DFT results

Ba4C4BrCl [No. 5] / SCAN (remark: doubtful: it includes the strain energy of another functional's geometry) / formation energy -0.99 eV/atom